DFT results

| Crystal | Case | Functional | Remark | Result |
|---|---|---|---|---|
| Ti(NMe2)4 adsorbed on bare bixbyite Y2O3(111) | associative (non-dissociative) adsorption at 0.52 nm⁻² | ωB97M-V//r2SCAN+rVV10 | not checked against measurements | adsorption energy, defined as E(adsorbate/surface) − E(surface) − E(free adsorbate) -2.88 eV |
| MoOCl4 adsorbed on the O-precovered (12.1 nm⁻²), Si-terminated (112) surface of tetragonal MoSi2 | simulation cell of 1.24 nm² in the surface plane | optB88-vdW//rev-vdW-DF2 | the same calculation in rev-vdW-DF2 missed its lab check on clean surfaces; the surface itself rearranges; an adsorbed state may be short-lived; it may split as it lands; the layer has a lower arrangement that the search missed; may include a further rebuilding of the surface | energy of adsorption (negative = exothermic) -2.14 eV |
| PH3 on hydroxylated m-HfO2(-111) (2.3 terminal OH, 2.3 bridging OH, 2.3 H2O per nm²) | associative (non-dissociative) adsorption at 0.76 nm⁻² | RPBE-D3//r2SCAN+rVV10 | not checked against measurements | adsorption energy, defined as E(adsorbate/surface) − E(surface) − E(free adsorbate) -0.54 eV |
| MeNH2 adsorbed on bare NiAl(110) | associative (non-dissociative) adsorption at 1.08 nm⁻² | RPBE | the same calculation in r2SCAN+rVV10 missed its lab check | adsorption energy, defined as E(adsorbate/surface) − E(surface) − E(free adsorbate) -0.57 eV |
| NbCl5 adsorbed on Si(100)-(2×1), with one OH and one H on each dimer, and every OH on the same side of the row | coverage 0.85 per nm², intact | rev-vdW-DF2//r2SCAN+rVV10 | not checked against measurements | adsorption energy, defined as E(adsorbate/surface) − E(surface) − E(free adsorbate) -1.28 eV |
| adsorbed H2O on Ru(10-15) with preadsorbed O at 8.9 atoms/nm² | simulation cell of 1.35 nm² in the surface plane | r2SCAN+rVV10//rev-vdW-DF2 | the same calculation in rev-vdW-DF2 missed its lab check on clean surfaces; the layer rearranges into a higher form than its reference, and a lower one may exist; the search may have missed a lower arrangement of the layer | energy of adsorption (negative = exothermic) -1.08 eV; change in adsorption energy relative to the clean surface (positive = weaker binding) -0.08 eV |
| HCOOH adsorbed on bare α-MoO3(010) | coverage 0.77 per nm², intact | rev-vdW-DF2//r2SCAN+rVV10 | - | adsorption energy, defined as E(adsorbate/surface) − E(surface) − E(free adsorbate) -0.35 eV |
| pyrrole adsorbed on dried amorphous SiO2, with strained, exposed Si and 1.4 free OH per nm² | coverage 0.69 per nm², intact | rev-vdW-DF2//r2SCAN+rVV10 | the same calculation in r2SCAN+rVV10 missed its lab check; one small patch, and a learned potential made the glass; the surface is metastable, as it has a lower form | adsorption energy, defined as E(adsorbate/surface) − E(surface) − E(free adsorbate) -0.84 eV |
| atomic Cl adsorbed on fluorinated rutile TiO2(110), with 5.2 terminal F and 5.2 bridging F per nm² | surface coverage 0.87 /nm² | RPBE-D3//r2SCAN+rVV10 | not checked against measurements; a self-trapped state could be lower; the gap nearly closes, so it's sensitive to the cell and method; depends on the slab's thickness; the surface is metastable, as it has a lower form; a bond of the surface opens | adsorption energy, defined as E(adsorbate/surface) − E(surface) − E(free adsorbate) -0.80 eV; adsorption energy referenced to half a gas-phase Cl2 molecule 0.50 eV |
| SiF2 on an otherwise clean Cu(111) surface | associative (non-dissociative) adsorption at 1.14 nm⁻² | rev-vdW-DF2 | the same calculation in r2SCAN+rVV10 missed its lab check | adsorption energy, defined as E(adsorbate/surface) − E(surface) − E(free adsorbate) -1.64 eV |
| acetic acid adsorbed on Ge(100)-(2×1), with one H on each dimer atom | associative (non-dissociative) adsorption at 0.78 nm⁻² | rev-vdW-DF2//r2SCAN+rVV10 | not checked against measurements | adsorption energy, defined as E(adsorbate/surface) − E(surface) − E(free adsorbate) -0.32 eV |
| BF3 adsorbed on bare TiN(100) | coverage 0.86 per nm², intact | r2SCAN+rVV10 in VASP | this method missed its lab check | adsorption energy, defined as E(adsorbate/surface) − E(surface) − E(free adsorbate) -1.94 eV |
| Zn(C2H5)(1,1,1,5,5,5-hexafluoro-2,4-pentanedionate) on the Rh(111) surface | hfac: hexafluoroacetylacetonate | RPBE//rev-vdW-DF2 | the same calculation in rev-vdW-DF2 missed its lab check | energy of adsorption (negative = exothermic) 0.13 eV; formation energy E_f with respect to solid zinc and gaseous CH4, H2O, HF and H2 12.99 eV |
| Mo(PhMe)2 adsorbed on Mo(110) | - | r2SCAN+rVV10//rev-vdW-DF2 | the same calculation in rev-vdW-DF2 missed its lab check | energy of adsorption (negative = exothermic) -2.34 eV; E_f [reference phases: Mo(s), CH4(g), H2(g)] 14.75 eV |
| CO surface species on a TaSi2(10-12) slab with silicon termination | - | rev-vdW-DF2 | this method missed its lab check | energy of adsorption (negative = exothermic) -1.42 eV; formation energy w.r.t. CH4(g) + H2O(g) + H2(g) 1.33 eV |
| Ti(OiPr)4 adsorbed on hydroxylated monoclinic ZrO2(-111), with 4.5 bridging OH per nm² | coverage 0.56 per nm², intact | RPBE-D3//r2SCAN+rVV10 | not checked against measurements; a bond of the surface opens | adsorption energy, defined as E(adsorbate/surface) − E(surface) − E(free adsorbate) -2.49 eV |